[r2SCAN] Ga₃NP₂ in I4̄m2, No. 119: median optical transition energy = 5.237 eV
[PBEsol] Ca₂Sb₂O₂Se₃ in C2/m, No. 12: median optical transition energy = 2.328 eV
[r2SCAN] CsH2I in Pmmn: median optical transition energy = 7.985 eV
[r2SCAN] Sc2VAsO8 in I-4m2: median optical transition energy = 7.419 eV
[PBEsol] Li₄Cl₃Br in Pm3̄m, No. 221: median optical transition energy = 9.507 eV
[MVS] KAlSeS in C2, No. 5: median optical transition energy = 7.904 eV
[r2SCAN] ZrFe₂Sn in Fm3̄m, No. 225: median optical transition energy = 2.169 eV
[revPBE0] RbCsAu₄As₂ in F222, No. 22: median optical transition energy = 3.735 eV
[r2SCAN] LaScVAsO₈ in I4̄m2, No. 119: median optical transition energy = 7.890 eV, ΔE_mix vs. I4̄m2 Sc₂VAsO₈ and I4̄m2 La₂VAsO₈ = 45.59 meV per atom
[WC] TlKS in Pnma, No. 62: median optical transition energy = 4.020 eV
[TPSSh] ZnIn₂GeN₄ in Fmm2, No. 42: median optical transition energy = 6.608 eV
[DD-RSH-CAM] MgHfTiO₅ in Cmc2₁, No. 36: median optical transition energy = 11.45 eV